[PET-OMat-S+D3(BJ) (machine-learned potential)] TlGa3Al3Sb7 in R3m: bulk modulus = 49 GPa
[PBEsol] NiSn4 in P3121, trigonal: bulk modulus = 72 GPa
[MACE-MPA-0 (machine-learned potential)] As4BeMgPbSn in P1, triclinic: bulk modulus = 56 GPa
[MACE-MPA-0 (machine-learned potential)] BGaV2 in P63/mmc, hexagonal, on the lattice of V2GaC: bulk modulus = 199 GPa